* Ca2Ni3P (space group #166): PBEsol+DMFT largest long-lived d-shell local moment in the paramagnetic state 0.051 Bohr magnetons, largest instantaneous d-shell magnetic moment 0.931 Bohr magnetons, quasiparticle mass enhancement 1/Z 1.184
* Zr2VW3 (space group #123): DFT-HSE06 formation energy per atom 0.27 eV atom⁻¹
* CS14 (space group #166), at 3 GPa: rVV10 calculated VBM–CBM gap 2.06 eV
* Hf3Br2Cl4 (space group #156): BEEF-vdW average volume per atom 23.7 Å3/atom